Calculated properties

Pb₂NiN₂ in I4/mmm by DFT-LDA → density of states N(E) averaged over approximately EF ± 0.2 eV 0.703 states/eV per atom
1T-SnSe₂, +1.5% uniaxial strain along [1-100] by SevenNet-0+D3(BJ) (machine-learned potential) → softest optical mode frequency at q = 0 (negative if unstable) 118.3 1/cm
zinc-blende SnGe by rev-vdW-DF2 → modulus of rigidity (Hill average) 27.02 GPa, E_VRH 66.90 GPa, C11 68.50 GPa, C12 29.65 GPa, C44 33.69 GPa
matlockite-type BiOCl by GW (G0W0 from PBE) → calculated band gap 3.56 eV [observed: band gap 3.2 eV (tetragonal)]
PdNi₃Si₄ in Pm by PET-OMat-S (machine-learned potential) → modulus of rigidity (Hill average) 60.70 GPa, E_VRH 161.4 GPa
NaCl-type GdN, +0.5% biaxial strain in the (110) plane by r2SCAN+D3(BJ) → magnetic moment per atom 3.50 Bohr magnetons per atom [observed: unstrained GdN (Fm-3m): saturation moment per atom 3.3 μB (0 K)]
HfSiO4 in P2, -2.25% uniaxial strain along [010] by GGA-PBEsol → strain energy Es 1.670 meV/atom, longitudinal stress in uniaxial tension (+) or compression (−) -1.205 GPa
InBSb₂ in P-4m2, +1.5% uniaxial strain along [001] by PET-OMat-S (machine-learned potential) → strain energy Es 0.546 meV/atom, longitudinal stress in uniaxial tension (+) or compression (−) 0.581 GPa